Computed values

Task: estimate the DFT-HSE06 result for NaLiGeTeO6 (R3) ((0001) in-plane biaxial strain of +2%).
Answer: volume 12 Å³/atom

Task: estimate the DFT-HSE06 result for orthorhombic ZnSiN2 (Pna21) (+3.6% shear strain between [100] and [010]).
Answer: onset of strong absorption (10 per μm) 6.194 eV, reflectance at 589 nm 12.34 %, refractive index at 589 nm 2.083, extinction coefficient at 589 nm 0.000, refractive index at 193 nm 2.717 and extinction coefficient at 193 nm 0.212
Experimentally, ZnSiN2 (Pna21) has a refractive index of 2.179 (film, at 676.4 nm, in the basal plane, TE min guided mode, assumed to be n_x).

Task: estimate the r2SCAN+D3(BJ) result for cyclododecasulfur (S) (P = 4.5 GPa).
Answer: electron effective mass 0.47 m_e

Q: What does DFT-r2SCAN give for AgH2OCl (Pmma) ((001) in-plane biaxial strain of -1%) (remark: doubtful)?
A: The hole mass (harmonic mean over directions) is 1.119 m_e.

Task: estimate the MGGAC result for TaS2 (R-3m) (P = 4 GPa).
Answer: reflectance at 589 nm 38.99 %, refractive index at 589 nm 2.071, extinction coefficient at 589 nm 2.037, refractive index at 193 nm 2.788 and extinction coefficient at 193 nm 1.610

Q: What does r2SCAN+rVV10 give for CrMn2Br6 (C2/m)?
A: The density is 4.455 g/cm³, the mean distance to the nearest neighbour is 2.635 Å, the lattice constant a is 6.767 Å, the lattice constant b is 3.761 Å, the lattice constant c is 18.80 Å and the β of the conventional cell is 92.05 °.

Task: estimate the DFT-PBEsol result for double perovskite NaLa2TaO6 ((100) in-plane biaxial strain of +0.8%).
Answer: volume 14 Å³/atom

Task: estimate the DFT-r2SCAN result for Au2CuIn (P4/mmm) (remark: doubtful: two programs disagree under PBEsol).
Answer: reflectance at 589 nm 70.03 %, extinction coefficient at 589 nm 3.879 and refractive index at 193 nm 1.265

Q: What does r2SCAN+D4 give for C28H30O2S2 (P-1) (at 1.5 GPa)?
A: The hole mass (harmonic mean over directions) is 1.763 m_e.

Task: estimate the BEEF-vdW result for In3TiSn2O6 (C2/m) (C2/m configuration, 67% heteroatomic pairs).
Answer: density of states within about 0.4 eV of the Fermi level 0.218 states/eV per atom and largest spin moment on one atom 0.733 μB

Q: What does DFT-r2SCAN give for Pd2NiSn (P4/mmm)?
A: The formation energy is -0.3 eV/atom.

Task: estimate the DFT-PBEsol result for HgS (R3m) (lattice parameters set to CdS values).
Answer: elastic constant C44 12.00 GPa, Poisson's ratio (Hill average) 0.403, longitudinal speed of sound in a polycrystal 3.337 km/s, transverse speed of sound in a polycrystal 1.345 km/s and elastic Debye temperature 155.8 K
In the lab, unstrained HgS (cinnabar, P3121) shows a longitudinal speed of sound of 2.4 km/s and a transverse speed of sound of 1.27 km/s. In the lab, unstrained HgS (phase not stated) shows a Debye temperature of 152 K (calorimetric, extrapolated to 0 K).